First-principles data

compound & system & theory & remark & passivation reaction energy (negative if exothermic) exchanging atoms with orthorhombic S8 (Fermi level at mid-gap of amorphous InGaZnO4) [eV] & passivation reaction energy (negative if exothermic) from H2S, releasing H2 (Fermi level at mid-gap of amorphous InGaZnO4) [eV] \\
\hline
V_O–S complex near the a-Al$_2$O$_3$/a-InGaZnO$_4$ interface & 1.2 Å deep in a-Al$_2$O$_3$, measured from interface 1 & HSE & one site in one model; includes a wider rearrangement of the stack; a lower structure may be missing; not checked against measurements & 2.57 & 2.99 \\